According to r²SCAN, chalcopyrite BeSiN$_{2}$ (remark: signs depend on the cell's orientation) has a linear electro-optic coefficient r$_{41}$ of 0.16 pm/V and a linear electro-optic coefficient r$_{63}$ of 0.15 pm/V.
At the r²SCAN+rVV10 level, tetragonal InGaAs$_{2}$ (001) [zincblende (100)] covered by tetragonal Cu$_{2}$ZnSnSe$_{4}$ (100) shows a minimum distance across the interface d$_{min}$ of 2.35 Å.
At the r²SCAN+rVV10 shifted to the HSE06 gap level, CsBiMnSe3 [Cmcm] shows a direct optical absorption onset E$_{onset}$ at 10 μm⁻¹ of 2.81 eV.
At the HSE06 + spin-orbit coupling level, Sr$_{2}$MgSbAs [Cmc2$_{1}$] shows a σ$_{a}$/τ (undoped, 600 K) of 2.1e-05 ×10¹⁸ per Ω m s, a σ$_{b}$/τ (undoped, 600 K) of 3.2e-06 ×10¹⁸ per Ω m s and an intrinsic c-axis conductivity per unit relaxation time (σ$_{c}$/τ) at T = 600 K of 5.7e-06 ×10¹⁸ per Ω m s.
At the r²SCAN + spin-orbit coupling level, the Nb-V-Au compound NbV$_{2}$Au$_{2}$ [I4/mmm] shows a magneto-crystalline anisotropy energy density K$_{MCA}$ of 3.12 MJ/m³ and a magneto-crystalline anisotropy energy E$_{MCA}$ of 0.79 meV per magnetic atom.
At the r²SCAN + spin-orbit coupling level, conduction electrons in gamma-In$_{2}$Se$_{3}$ shows a thermoelectric power at 300 K and a carrier density of 1e+20 cm⁻³ of -25 uV/K.
According to r²SCAN + spin-orbit coupling, the Fe-Rh-Zn compound FeRh$_{5}$Zn$_{2}$ [I4/mmm] has a magneto-crystalline anisotropy energy density K$_{MCA}$ of -1.28 MJ/m³ and a magneto-crystalline anisotropy energy E$_{MCA}$ of -0.86 meV per magnetic atom.
According to r²SCAN+rVV10, the Ba-Sr-Ni-Ir compound BaSrNiIr [R3m] has a magnetization M of 0.00 Bohr magnetons per atom.
According to r²SCAN, the rubidium sodium mercury hydride Rb$_{3}$NaHg$_{2}$H$_{8}$ [P$\bar{3}$m1] has a principal EFG component V$_{zz}$ at the Hg site of -21.7 ×10²¹ V/m² and a mercury electric field gradient (EFG) asymmetry parameter of 0.00.
At the r²SCAN level, the 193Ir Mössbauer spectrum of BiMg2IrO8 [Cmmm] shows an Ir Mössbauer ΔE$_{Q}$ of 2.97 mm/s, a principal EFG component V$_{zz}$ at the Ir site of 19.1 ×10²¹ V/m² and an iridium electric field gradient (EFG) asymmetry parameter of 0.17.
At the r²SCAN level, the Ba-Ir-Ga compound Ba$_{3}$Ir$_{2}$Ga$_{4}$ [C2/m] shows a principal EFG component V$_{zz}$ at the Ir site of 12.2 ×10²¹ V/m², an iridium electric field gradient (EFG) asymmetry parameter of 0.66, a magnitude of the Ir quadrupole coupling constant of 241 MHz and a highest ν$_{NQR}$(Ir) of 129 MHz.
At the r²SCAN level, the 193Ir Mössbauer spectrum of Sc-Ru-Ir-Ga compound Sc$_{2}$RuIrGa$_{4}$ [Amm2] shows an Ir Mössbauer ΔE$_{Q}$ of 2.91 mm/s, a principal EFG component V$_{zz}$ at the Ir site of 18.5 ×10²¹ V/m² and an iridium electric field gradient (EFG) asymmetry parameter of 0.33.
According to r²SCAN with HSE06 band edges, a Ta dopant on a W site (Ta$_{\mathrm{W}}$) in tungsten oxide WO$_{3}$ [P2$_{1}$/c] (in the growth that favours it most) has a formation energy (charge +2, Fermi level at VBM) of -0.35 eV and a formation energy (charge -1, Fermi level at VBM) of 2.67 eV.
According to r²SCAN, KNaTeO₃·3H₂O [P31c, #159] (calculated at 300 K) has a lattice thermal diffusivity (D$_{lat}$) of 0.57 mm²/s and an anharmonic linewidth/frequency (heat-capacity-weighted, %) of 5.3.
At the HSE06 level, the strontium zinc iridium oxide Sr$_{6}$ZnIr$_{2}$O$_{12}$ [C2/m] shows a calculated energy band gap of 1.10 eV.
According to r²SCAN, the Ce-Pd-In compound Ce$_{2}$Pd$_{4}$In$_{5}$ [P2$_{1}$/m] has a mean net atomic charge of Ce from Bader analysis of 1.44 e, a mean net atomic charge of Pd from Bader analysis of -0.89 e and a mean net atomic charge of In from Bader analysis of 0.13 e.
At the r²SCAN with HSE06 band edges level, a Nb dopant on a Sn site (Nb$_{\mathrm{Sn}}$) in alpha-PbO2-type SnO$_{2}$ (in the growth that favours it most) (remark: further charges may be stable) shows a formation energy (charge +1, Fermi level at VBM) of -3.17 eV and a formation energy (charge 0, Fermi level at VBM) of -0.06 eV.
According to r²SCAN, Cl diffusing interstitially in diamond-cubic Si (q = +1) (remark: only the highest hops were relaxed with spin polarisation) has an energy barrier for migration in at least the [0 1 0] direction of 1.87 eV.
According to r²SCAN, the 197Au Mössbauer spectrum of La-Pt-Au-Sn compound LaPtAuSn$_{2}$ [P4/nmm] has an Au Mössbauer ΔE$_{Q}$ of -1.58 mm/s, a principal EFG component V$_{zz}$ at the Au site of -14.9 ×10²¹ V/m² and a gold electric field gradient (EFG) asymmetry parameter of 0.00.
At the r²SCAN level, the rhodium zirconium silicide Rh$_{2}$ZrSi [Cmcm] shows a lowest plasmon frequency of 19.24 eV and an energy width ΔE of the hyperbolic window of 0.00 eV.
According to r²SCAN, the 193Ir Mössbauer spectrum of Cr-Rh-Ir compound Cr$_{3}$Rh$_{4}$Ir [I4/mmm] has an Ir Mössbauer ΔE$_{Q}$ of -1.03 mm/s, a principal EFG component V$_{zz}$ at the Ir site of -6.66 ×10²¹ V/m² and an iridium electric field gradient (EFG) asymmetry parameter of 0.00.
According to DD-RSH-CAM, V on Si's site in 3C-SiC [F-43m] (remark: further charges may be stable) has an emission bandwidth at 300 K for hole capture by a center of charge 0 of 0.45 eV.
At the r²SCAN with HSE06 band edges level, F on O's site in NbSbO4 [Pna21] (site 4a at 0.08 0.7 0.44, in the growth that favours it most) (remark: further charges may be stable) shows a midgap formation energy of -0.54 eV.
At the r²SCAN level, the amorphous AlO$_{0.33}$N$_{0.78}$/4H-SiC interface (remark: a learned potential made the glass) shows a gate insulator density ρ$_{ins}$ of 3.034 g/cm^3 and an electronic contribution to the insulator's dielectric constant of 3.930.
At the r²SCAN level, the calcium lanthanum nitride Ca$_{2}$La$_{2}$N$_{3}$ [C2/m] shows a volume of 20.2 Å3/atom.
At the MS2 level, α-GeTe [R3m] shows a C$_{33}$ of 56.9 GPa, a C$_{44}$ of 47.4 GPa and a C$_{66}$ of 46.6 GPa.
At the r²SCAN level, the 197Au Mössbauer spectrum of Ag5Au2Sn [Pbam] shows an Au Mössbauer ΔE$_{Q}$ of -0.42 mm/s, a principal EFG component V$_{zz}$ at the Au site of -3.86 ×10²¹ V/m² and a gold electric field gradient (EFG) asymmetry parameter of 0.33.
According to r²SCAN, the Mg-Ir-In compound Mg$_{2}$IrIn [P4/mmm] has a principal EFG component V$_{zz}$ at the Ir site of 19.2 ×10²¹ V/m² and an iridium electric field gradient (EFG) asymmetry parameter of 0.00.
At the r²SCAN level, PdAu2Zn6 [C2/m] shows a principal EFG component V$_{zz}$ at the Au site of -9.51 ×10²¹ V/m² and a gold electric field gradient (EFG) asymmetry parameter of 0.33.
At the r²SCAN level, the 193Ir Mössbauer spectrum of Cr-Ir compound Cr$_{5}$Ir [P4/mmm] shows an Ir Mössbauer ΔE$_{Q}$ of -0.14 mm/s, a principal EFG component V$_{zz}$ at the Ir site of -0.90 ×10²¹ V/m² and an iridium electric field gradient (EFG) asymmetry parameter of 0.00.
At the r²SCAN level, the 193Ir Mössbauer spectrum of YFeIrGe2 [I-4m2] shows an Ir Mössbauer ΔE$_{Q}$ of 0.36 mm/s, a principal EFG component V$_{zz}$ at the Ir site of 2.34 ×10²¹ V/m² and an iridium electric field gradient (EFG) asymmetry parameter of 0.14.
At the r²SCAN+rVV10 with HSE06 band edges level, tetragonal ZnSiAs$_{2}$ (110) deposited on trigonal CaMg$_{2}$Bi$_{2}$ (0001) (remark: this method missed its lab check) shows a VBO (film relative to the substrate) of -0.80 eV.